Compound & Space group & Theory & E_form [eV per atom] \\
\hline
Cu1 O6 Sr2 Ta1 & R-3, no. 148 & DFT-PBE & -2.34 \\